Simulation summary

PET-MAD-S 1.6+D3(BJ) (machine-learned potential) predicts that Ba2Ag2SeTeH2 (P4mm, No. 99) has a lowest optical phonon at the zone centre (negative if imaginary) of 51.64 cm⁻¹.
GGA-PBEsol predicts that ScZn3InO6 (R3m, No. 160) (under an applied pressure of 8 GPa) has a lowest optical phonon at the zone centre (negative if imaginary) of 50.07 cm⁻¹, a mean electronic relative permittivity of 4.622 and a long-wavelength refractive index (mean over directions) of 2.150.
HSE06 predicts that Be3MgSeTe3 (R3m, No. 160) (-0.8% [0001] uniaxial strain) has a lowest optical phonon at the zone centre (negative if imaginary) of 38.45 cm⁻¹.
r²SCAN gives Cs2KNaOI2 (Immm, No. 71) (biaxially strained by +2.4% in the (001) plane, cell otherwise fixed) a lowest optical phonon at the zone centre (negative if imaginary) of 23.62 cm⁻¹, a mean electronic relative permittivity of 2.902 and a long-wavelength refractive index (mean over directions) of 1.704.